First-principles data

Task: estimate the MACE-MPA-0 (machine-learned potential) result for Co2NBr (P3m1, No. 156) (remark: without LO-TO splitting).
Answer: ω_max(Γ) 426 1/cm

Q: What does PBEsol give for FeCoF2Cl2 (Cmmm, No. 65) (remark: without LO-TO splitting)?
A: The ω_max(Γ) is 405 1/cm.

Q: What does PET-OMAD-S (machine-learned potential) give for Mo2Si5C7 (R3m, No. 160) (remark: without LO-TO splitting)?
A: The ω_max(Γ) is 864 1/cm.

Q: What does PET-OMat-S (machine-learned potential) give for Au2Cu2In3Sn (Pmm2, No. 25) (remark: without LO-TO splitting)?
A: The ω_max(Γ) is 162 1/cm.

Q: What does SevenNet-0 (machine-learned potential) give for SrSnTi2O6 (P4/mmm, No. 123) (remark: without LO-TO splitting)?
A: The ω_max(Γ) is 672 1/cm.

Task: estimate the PET-OMat-S (machine-learned potential) result for Zr2TaCo2Si3 (Cmc21, No. 36) (remark: without LO-TO splitting).
Answer: ω_max(Γ) 429 1/cm

Q: What does PET-OMat-S (machine-learned potential) give for Cd2Hg2S3Te (P3m1, No. 156) (remark: without LO-TO splitting)?
A: The ω_max(Γ) is 270 1/cm.

Task: estimate the PET-OMat-S (machine-learned potential) result for Co2ZrSnH6 (Amm2, No. 38) (remark: without LO-TO splitting).
Answer: ω_max(Γ) 1532 1/cm